formula  space group  case  functional  calculated bandgap energy [eV]
NaAgCl2  P-4m2  -  M05-2X  6.7
TiNH  F-43m  +4.5% shear strain between [001] and [110]  DFT-HSE06  1.3